Li2SiAs2 (Fdd2) / DFT (r2SCAN) / net magnetic moment μ 0.00 μ_B/atom
TiTlSbO6 (P312) / DFT (r2SCAN) / net magnetic moment μ 0.00 μ_B/atom
RbSbClF5 (Cmcm) / DFT (PBEsol) / computed bandgap 3.83 eV
ZnGe2Se3 (P3m1) / r2SCAN+rVV10 / energy relative to competing phases 87 meV atom⁻¹
SrPt (Cmcm) / DFT (r2SCAN) / solar absorptance of a flat surface 55 % / plasmonic FOM (−Re ε/Im ε) at 633 nm 0.00 / reflectance at 633 nm 41 % / daylight transmittance at a film thickness of 10 nm 36 %
GeCl2 (P4122) / rev-vdW-DF2 / calculated density 2.86 g cm⁻³
Tl4Sn2SiO11P2 (P2_1) / r2SCAN+rVV10 / computed minimum vertical gap between the valence and conduction bands 2.29 eV
TaNaB2O6 (Cm) / hybrid DFT (HSE06) / electronic contribution to the dielectric constant 2.81 / lowest zone-centre optical mode frequency 71 cm^-1 / maximum zone-center phonon frequency with LO-TO splitting 1496 cm^-1
Ba2C6As (R-3m) / r2SCAN+rVV10, from the optical spectrum / free-carrier plasma frequency ωp 3.69 eV
zinc-blende magnesium selenide / perturbation theory for the dielectric response (r2SCAN) / clamped-ion dielectric constant ε∞ for polaron modeling 4.24
ThTe2I2 (C2/m) / hybrid DFT (HSE06) / computed bandgap 1.53 eV
AgSn5Sb3P (Cm) / a learned potential, on a structure that the potential relaxed and DFT didn't / MLIP-relaxed volume (no DFT relaxation) 25.55 Å3/atom / MLIP formation energy (MLIP-relaxed structure, no DFT relaxation) 0.031 eV per atom / ML-potential decomposition energy (negative if stable, structure relaxed by the potential and not by DFT) 70 meV atom⁻¹
CuCaI (P-3m1) / r2SCAN+rVV10 / minimum plasma energy over polarizations 1.06 eV / solar absorptance of a flat surface 64 % / plasmonic FOM (−Re ε/Im ε) at 633 nm 0.00 / reflectance at 633 nm 36 %
CdMg2As2 (P3m1) / r2SCAN+rVV10 / calculated density 4.81 g cm⁻³ / energy relative to competing phases 19 meV atom⁻¹ / energy of cohesion 2.77 eV per atom
chalcopyrite copper gallium ditelluride, temperature: 300 / Boltzmann equation in PET-MAD, on a structure that the potential relaxed and DFT didn't / wave-like tunneling fraction of κL at 300 K from the Boltzmann transport equation with a machine learning potential 1 % / fraction of the scattering of heat-carrying phonons arising from four-phonon (4ph) processes at 300 K in a Boltzmann transport calculation with a machine learning interatomic potential (MLIP) 15 % / Λ at κ_cum/κL = 0.5 (MLP-based phonon BTE, 300 K) 187.0 nm
Ag2PtCl6 (silver hexachloroplatinate(IV)) (P-31m) / r2SCAN+D4 / net magnetic moment μ 0.00 μ_B/atom
LaTeF (P63/mmc), element: La / r2SCAN+rVV10 / main component Vzz of the lanthanum EFG tensor 10.35 10²¹ V/m² / ηQ(La) 0.00 / lanthanum-139 nuclear quadrupole coupling constant 51.57 MHz / highest nuclear quadrupole resonance frequency of lanthanum-139 11.05 MHz
CdNiF6 (P312), temperature: 300 / Boltzmann equation in r2SCAN+U / Tr(κL)/3 at 300 K from DFT (r2SCAN) and the Boltzmann transport equation 2.41 W m-1 K-1
RbTlBaCr2O8 (R3m) / hybrid DFT (HSE06) / computed bandgap 3.92 eV
GaInTe2 (P6_3mc) / HSE06+D3 / net magnetic moment μ 0.00 μ_B/atom
Y4BCF (R-3m) / DFT (r2SCAN) / computed bandgap 0.00 eV
NbOF3 (niobium oxide trifluoride) (Imm2) / r2SCAN+rVV10 / heat of formation -3.22 eV per atom
CrB-type strontium monogermanide / DFT (PBEsol) / resistivity ρ at 300 K 36.0 μΩ-cm
CuTlO (Cmcm) / DFT (r2SCAN) / computed bandgap 0.47 eV
Ta3WS8 (P63/mmc) / r2SCAN, for the best-conducting or the mean polarisation / energy of the first plasmon for the polarisation of highest conductivity or averaged over polarisations 1.15 eV
Y2Nd2Ba3O9 (R32) / hybrid DFT (HSE06) (remark: 4f levels left out) / computed bandgap 4.63 eV
KSbO2 (C2/c) / G0W0 from r2SCAN (with r2SCAN's spin-orbit coupling added) / computed minimum direct band gap (G0W0+SOC) 3.80 eV / smallest vertical gap minus band gap by single-shot GW including spin-orbit effects 0.00 eV
ullmannite-type PdSbSe / anisotropic Eliashberg theory in PBEsol / Tc (aniso. Eliashberg) 0.2 K; vs experiment: PdSbSe (pyrite type, Pa-3): superconducting temperature = 1 K
TlInS2 (thallium indium sulfide) (R-3m) / DFT (r2SCAN) / mh* along the heaviest direction 1.95 m_e / splitting between the top two valence bands at the VBM 1.14 eV / minimum interband spacing to the next-higher band over near-edge electron states 1.33 eV / smallest separation ΔE_min to the next band for near-edge hole states 0.95 eV
Au2ZnCl4 (P4_2/nnm) / r2SCAN+rVV10 / heat of formation -0.70 eV per atom
PtPbF8 (R-3), non-spin-polarized / r2SCAN+rVV10 / calculated density 7.47 g cm⁻³ / energy of cohesion 3.39 eV per atom
LaC8 (P6/mmm) / DFT (r2SCAN) / V/N 11.3 Å3/atom